hexafluorobutadiene adsorbed on hydroxylated hexagonal La2O3(0001), with 10.0 OH per nm², non-dissociative adsorption, θ = 0.83 nm⁻² / r²SCAN+rVV10 (remark: one of several forms of this termination; the surface is metastable, as it has a lower form; a bond of the surface opens) / d$_{min}$(C_ads-La_surf) 2.96 Å / d$_{min}$(F_ads-La_surf) 2.68 Å / d$_{min}$(C_ads-O_surf) 1.30 Å / smallest H-acceptor separation among surface-donated O-H···F hydrogen bonds 1.90 Å / largest Δr(C–C) upon adsorption 0.175 Å / largest Δd(C-F) on adsorption 0.131 Å